Relaxed structures from a DFT study of these cases:
- bulk wurtzite AlN; stress-free
- bulk rock-salt TiN; stress-free
- a shorted capacitor of wurtzite AlN (0001) between Ti-ended TiN(111) electrodes; 8 cation planes thick, rock-salt TiN strained to fit the film, abrupt single-domain model

They can include metastable forms, forms that only their symmetry keeps from distorting, and reference structures, such as a clean host or a free molecule. Many lattices were held, and may come from another functional. Learned potentials proposed many of the starting structures, and made any amorphous part.

A periodic stack of film and electrode (24 Al, 36 N and 12 Ti atoms), relaxed in r2SCAN+rVV10 with its third lattice vector free:
72
Lattice="0 5.3705 0 -4.651 2.6853 0 -1.5502 0.8932 29.9556" pbc="T T T"
N -4.65 2.685 1.849
N -1.549 2.686 1.848
N -3.1 5.371 1.849
Al -1.549 0.895 2.447
Al -3.1 3.581 2.447
Al -4.65 6.266 2.447
N -1.55 0.896 4.335
N -3.101 3.581 4.335
N -4.651 6.267 4.335
Al -4.651 2.686 4.936
Al -1.55 2.687 4.936
Al -3.101 5.372 4.936
N -4.651 2.687 6.824
N -1.55 2.687 6.824
N -3.1 5.372 6.824
Al -1.55 0.897 7.426
Al -3.1 3.581 7.426
Al -4.65 6.267 7.426
N -1.55 0.896 9.314
N -3.1 3.581 9.314
N -4.651 6.267 9.315
Al -4.651 2.687 9.917
Al -1.55 2.687 9.916
Al -3.101 5.372 9.916
N -4.652 2.687 11.805
N -1.551 2.686 11.805
N -3.101 5.372 11.805
Al -1.552 0.896 12.407
Al -3.101 3.582 12.407
Al -4.652 6.267 12.407
N -1.551 0.895 14.296
N -3.101 3.581 14.295
N -4.652 6.266 14.295
Al -4.652 2.686 14.897
Al -1.551 2.686 14.898
Al -3.102 5.371 14.898
N -4.651 2.686 16.786
N -1.55 2.686 16.786
N -3.101 5.371 16.786
Al -1.551 0.896 17.382
Al -3.101 3.58 17.383
Al -4.651 6.266 17.382
N -1.551 0.896 19.267
N -3.101 3.581 19.267
N -4.652 6.267 19.267
Ti -4.651 4.471 20.232
Ti -1.55 4.471 20.232
Ti -3.101 7.156 20.232
N -4.652 2.688 21.503
N -1.551 2.688 21.504
N -3.101 5.373 21.503
Ti -1.551 0.894 22.713
Ti -3.102 3.58 22.713
Ti -4.652 6.265 22.713
N -3.102 1.792 23.87
N -4.652 4.477 23.87
N -1.551 4.477 23.87
Ti -4.652 2.691 25.041
Ti -1.551 2.691 25.041
Ti -3.101 5.376 25.041
N -1.551 0.901 26.312
N -3.101 3.587 26.312
N -4.651 6.272 26.312
Ti -3.101 1.795 27.288
Ti -4.651 4.48 27.288
Ti -1.551 4.479 27.289
N -3.1 1.789 29.323
N -4.65 4.474 29.323
N -1.55 4.474 29.323
Al -1.55 0.894 29.915
Al -3.1 3.579 29.915
Al -4.65 6.264 29.915

A periodic stack of film and electrode (24 Al, 36 N and 12 Ti atoms), relaxed in r2SCAN+rVV10 with its third lattice vector free:
72
Lattice="0 5.3705 0 -4.651 2.6853 0 -1.5526 0.8803 30.9772" pbc="T T T"
N -4.651 2.71 1.841
N -1.575 2.667 1.841
N -3.076 5.353 1.841
Al -3.1 3.577 2.427
Al -4.651 6.262 2.357
Al -1.55 6.262 2.428
N -1.552 0.894 4.325
N -3.102 3.579 4.325
N -4.653 6.264 4.288
Al -1.547 2.687 4.882
Al -3.108 5.373 4.881
Al -4.652 8.048 4.881
N -4.652 2.682 6.789
N -1.55 2.687 6.789
N -3.105 5.373 6.789
Al -1.552 0.895 7.355
Al -3.103 3.581 7.356
Al -4.654 6.266 7.363
N -1.553 0.896 9.265
N -3.103 3.581 9.265
N -4.653 6.267 9.269
Al -4.653 2.687 9.835
Al -1.553 2.686 9.835
Al -3.102 5.371 9.835
N -4.652 2.686 11.743
N -1.551 2.685 11.743
N -3.101 5.371 11.743
Al -1.551 0.895 12.313
Al -3.101 3.581 12.312
Al -4.651 6.266 12.311
N -1.549 0.895 14.221
N -3.1 3.58 14.221
N -4.649 6.265 14.22
Al -4.65 2.684 14.791
Al -1.549 2.685 14.79
Al -3.1 5.37 14.791
N -4.65 2.684 16.711
N -1.55 2.684 16.71
N -3.1 5.369 16.711
Al -3.099 1.789 17.318
Al -4.651 4.475 17.317
Al -1.549 4.474 17.317
Ti -4.651 2.68 19.555
Ti -1.548 2.684 19.556
Ti -3.096 5.365 19.555
N -1.547 0.892 20.688
N -3.097 3.577 20.688
N -4.649 6.263 20.687
Ti -3.098 1.779 21.838
Ti -4.647 4.465 21.838
Ti -1.547 4.466 21.871
N -4.651 2.681 23.037
N -1.547 2.688 23.04
N -3.095 5.366 23.037
Ti -1.547 0.921 24.427
Ti -3.142 3.524 24.424
Ti -4.603 6.209 24.424
N -4.648 4.457 25.194
N -3.097 7.143 25.193
N -1.547 4.458 25.299
Ti -1.549 4.456 27.245
N -3.102 3.558 27.809
N -4.647 6.244 27.809
N -1.549 6.249 27.809
Ti -4.65 4.455 28.362
Ti -3.1 7.141 28.362
N -4.652 4.456 30.303
N -3.102 7.141 30.303
N -1.552 4.456 30.468
Al -3.066 3.582 30.915
Al -1.551 6.204 30.914
Al -4.689 6.267 30.914
